DFT-r2SCAN run on Be₄BN₂ (No. 166) finished: total magnetic moment per atom = 0.00 μB per atom
DFT-r2SCAN run on Ni₃BaP₇ (No. 160), no spin finished: formation energy = -0.31 eV per atom